First-principles data

Crystal	Symmetry	Case	Theory	Calculated Eg [eV]	observed
InS (indium sulfide)	Pm-3m	-	r²SCAN	0.0	InS (orthorhombic, Pnnm): band gap = 1.9 eV
Zr₅Cr intermetallic	Cmmm	-	WC	0.0	-
Fe₅Sn₇ intermetallic	I4mm	-	PBEsol+DMFT	0.0	-
CdCoF₅ (cadmium cobalt fluoride)	Immm	spin polarization neglected	HSE	3.6	-
Br₇GaSe	Pc	-	PBEsol0	3.8	-
HoFe₃Cu₂ intermetallic	P6/mmm	-	GGA-PBEsol	0.0	-
Zr₄CrN₅ (zirconium chromium nitride)	R-3m	+1.2% axial strain in the [0001] direction	TASK	0.0	-
AsC₄Cr₆P₃Ti₂	Cm	fixed Ti₂V₆C₄AsP₃ cell	GGA-PBEsol	0.0	-
MgY₂Ni₄Si₃ (magnesium yttrium nickel silicide)	P-4m2	+1% biaxial strain parallel to (110)	GGA-PBEsol	0.0	-
Ti₇Bi intermetallic	I4/mmm	+1.5% biaxial strain parallel to (110)	LDA	0.0	-
Al5InP2As4	P3m1	-	evGW@r2SCAN	1.4	-
TaGe (tantalum germanide)	Cmmm	-	WC	0.0	-